CCSD(T) with measured sublimation enthalpies gives the reaction Ir(MeCp)(chd)(g) + 63/2 H2O2(g) → Ir(s) + 12 CO2(g) + 39 H2O(g) (chd: 1,3-cyclohexadiene) an enthalpy change of the reaction at 298 K of -104.78 eV.

r2SCAN-D4//ωB97X-D3(BJ) gives the gas-phase ion-pair formation e⁻ + RhCp(OH2) → Rh(OH2)⁺ + Cp⁻ + e⁻ (remark: not checked against measurements; a structure keeps a stray imaginary mode) a minimum energy thermochemically required for the reaction at 0 K of 8.21 eV.

r2SCAN (VASP) predicts that substitutional Be solute on the B site at a coherent (111) twin boundary in boron arsenide [F$\bar{4}$3m] (a rotation twin, charge -1) has a net atomic charge of Be from Bader analysis, site nearest the fault plane of 1.5 e, a minimum Be–As separation for the site nearest the fault plane of 2.134 Å, a distance of the Be atom from its nominal position when occupying the site nearest the fault plane of 0.00 Å, a beryllium Bader net charge away from the fault (bulk-like site) of 1.5 e, a shortest Be–As bond length far from the fault of 2.133 Å and a distance of the Be atom from its ideal site in the bulk-like region far from the fault of 0.00 Å.

r2SCAN+rVV10 gives Hf$_{0.5}$Zr$_{0.5}$O$_{2}$ (polar orthorhombic, No. 29) doped with Al on 12.5% of cation sites and F on 6.25% of anion sites (stress-free, one quasi-random Hf14Zr14Al4O60F4 cell) (remark: not checked against measurements; a more distorted form of the stress-free polar phase is lower) a lattice constant a of 5.269 Å, a b of 4.990 Å and a lattice parameter c of 5.055 Å.

rev-vdW-DF2 predicts that surface decomposition of SiClN(CH$_{3}$)$_{2}$* to SiN(CH$_{3}$)$_{2}$* + Cl* on the Si termination of NiSi$_{2}$(111) (remark: this method missed its lab check) has an activation energy from the adsorbed reactant of 0.55 eV.

LDA gives perovskite SrHfO3 ((111) film at +2% biaxial strain, space group P21/c, pseudocubic axes a ≤ b ≤ c, single domain at 0 K and fixed strain) (remark: not checked against measurements) a smallest principal static dielectric constant ε$_{s}$,min of 27.2, a median eigenvalue of the static permittivity tensor ε$_{s}$ of 31.4 and a maximum static dielectric eigenvalue ε$_{max}$ of 34.8.

LAK on r2SCAN geometries predicts that an In atom (bonded to 5 O; 3.78 Å from the defect) at interstitial H (charge -1; as a hydroxyl; nearest metals In at 2.6 Å, In at 2.8 Å, In at 2.9 Å, Ga at 3.0 Å and In at 3.1 Å) in amorphous 2:2:1 indium-gallium-zinc oxide (remark: such values missed their lab check, which had only other elements; a learned potential made the glass; the structure isn't a minimum in HSE06; metals trap two of the electrons, and in HSE06 such forms are almost never as stable as charge +1; includes a lasting rearrangement of the glass) has an indium-115 quadrupolar coupling C_Q of 149 MHz.

HSE06 ΔSCF predicts that a C atom (bonded to 1 C at 1.38 Å and 2 Si at 1.84 to 1.87 Å; bonded to the added C; 3.3 Å into the 4H-SiC from the interface at the C face (000-1) of 4H-SiC) at interstitial C (charge 0; 2.4 Å into the 4H-SiC from the interface at the C face (000-1) of 4H-SiC) in a stack of 4H-SiC/SiO$_{2}$ heterostructure formed on the polar faces (remark: atoms' shifts narrowly missed their lab check; one small model of the interface) has a C 1s binding energy shift with respect to the average in the interior of defect-free 4H-SiC of 0.39 eV.

r2SCAN predicts that α-tungsten diphosphide (r2SCAN structure, axes b < c < a) has a v$_{F}$ (Fermi-surface average) of 4.67 ×10⁵ m/s.

r2SCAN gives the intrinsic stacking fault on (111) in a random zinc-blende Al0.75In0.25As alloy (without segregation) (remark: this method missed its lab check) a fault energy γ of 25.2 mJ/m².

LAK on r2SCAN geometries predicts that a Zn atom (neighbours O at 1.94, 1.98 and 2.00 Å; nearest metal Ga at 2.80 Å; 1.84 Å from the defect) at an O vacancy (charge +1; the missing O was bonded to 1 Ga and 2 Zn; nearest metals Zn at 1.8 Å, Ga at 1.9 Å, Zn at 2.3 Å, Zn at 3.5 Å and Zn at 3.6 Å) in amorphous 1:1:4 indium-gallium-zinc oxide (remark: not checked against measurements; a learned potential made the glass; the isotropic part lacks core polarization; this form is never the stable one in HSE06) has an isotropic HFCC of ⁶⁷Zn of 168 MHz, a zinc-67 principal hyperfine parameter A of smallest magnitude of 159 MHz, a principal value of A(⁶⁷Zn) with the second-largest magnitude of 159 MHz and a ⁶⁷Zn hyperfine coupling A$_{zz}$ (largest-magnitude principal value) of 186 MHz.

r2SCAN + T-matrix and Boltzmann transport gives As-site S (S$_{As}$) in aluminum arsenide (charge +1, no free-carrier scattering, 1e20 defects/cm³) (remark: this method missed its lab check on dopants that give free carriers) a lattice thermal conductivity at 300 K with defect scattering from the mass difference only of 66.6 W/(m·K).

r2SCAN+rVV10 gives the reaction SiH2Cl2(g) → SiH2Cl* + Cl* (dissociative adsorption; SiH2Cl goes to the N atom and Cl to the Ga atom) at two bonded surface atoms (bare Ga and bare N) on clean GaN(11-20) (1.14 nm² cell) (remark: its k-points omit Γ, so the gap may be too wide) a vacuum-referenced highest occupied level of the unreacted slab of -6.20 eV and a position of the initial slab's lowest empty electronic state relative to E$_{vac}$ of -3.12 eV.

r2SCAN+rVV10 predicts that the reaction WF6 → WF5* + F* at a full inhibitor layer of acetic acid (bound by AcOH + NH2* → C2H3O2* + NH3; 4.3 per nm²) on amorphous Si$_{3}$N$_{4}$ with surface densities of 4.3 NH$_{2}$ and 4.3 NH per nm² (1.16 nm² cell) (remark: not checked against measurements; its edge-sharing tetrahedra may be unusually reactive; one patch of a glass that a learned potential made; the slab has a lower form) has a saddle-point energy relative to the isolated reactants of -0.21 eV, an activation energy from the adsorbed state of 0.29 eV, an increase in TS energy caused by the inhibitor, relative to the uninhibited surface, each at its best site of 0.33 eV and a reaction energy before product desorption, relative to the separated reactants of -0.97 eV.

HSE06 on r2SCAN+rVV10 geometries predicts that Si in place of Zn at the 180° domain wall on (21-30) in wurtzite ZnO (an IDB* with a kink every 2½ cells, whose step moves those kinks, charge +2, one defect per 89 Å² of wall) (remark: not checked against measurements; uncorrected for its images' field, which can attract the wall) has a defect–wall interaction energy, with attraction counted as positive of 0.190 eV and a magnitude of ΔE between the domains on either side of the wall of 0.001 eV.

r2SCAN+rVV10//rev-vdW-DF2 predicts that the reaction RhCl* + H* → Rh* + HCl* on Al/Rh-terminated RhAl(110) (remark: this method puts whole depositions too far uphill) has a ΔE$_{rxn}$ (species adsorbed separately) of 1.66 eV.